First-principles data

Formula; Case; Theory; Activation energy of F's diffusion in the perfect crystal, in dynamics under a universal potential [eV]
orthorhombic perovskite KHgF₃; element: F, temperature: 800, vacancies: 0; PET-MAD, by classical dynamics; 0.75